DFT results

Task: estimate the r2SCAN meta-GGA result for a monoclinic CHf₆N₅(100) slab in C2/m, No. 12 (6.8 Å slab).
Answer: average nearest-neighbour interatomic distance 2.199 Å, z_max − z_min of the slab's atomic positions 4.687 Å and closest atom–atom distance 2.122 Å

Task: estimate the PBE+D3 result for the neutral H interstitial (Hᵢ) in tetragonal Ag₂BaSe₂ in I4/mmm, No. 139 (25-atom supercell).
Answer: calculated widest DOS gap near the Fermi level E_F 0.602 eV and calculated HOMO-LUMO energy gap ΔE_HL 0.000 eV

Q: What does PBE0@PBE give for a free-standing 2D crystal of monoclinic In₄SSe₂Te in Pm, No. 6 (2 layers thick)?
A: The calculated lowest direct bandgap is 2.295 eV.

Task: estimate the rev-vdW-DF2 result for a free-standing 2D crystal of monoclinic CdCl₄Mn in C2/m, No. 12 (1L nanosheet).
Answer: ΔE_f -1.1 eV/atom